amorphous InGaZnO4 (cooled at 270 K/ps), In atom (neighbours O at 2.06, 2.09, 2.11, 2.20 and 2.35 Å; nearest metal Ga at 2.92 Å; 2.33 Å from the defect) at an O vacancy (charge +1; the missing O was bonded to 2 In and 1 Ga; nearest metals Ga at 1.3 Å, In at 2.3 Å, In at 3.0 Å, Zn at 3.1 Å and Zn at 3.6 Å) by LAK on r2SCAN geometries (remark: a learned potential made the glass; it may ionize in a larger cell; this form is never the stable one in HSE06) => s-projected atomic spin population (PAW sphere) 0.011 electrons, on-site p spin magnetisation within the PAW radius 0.008 electrons, d component of the site-projected spin magnetisation (PAW sphere) 0.004 electrons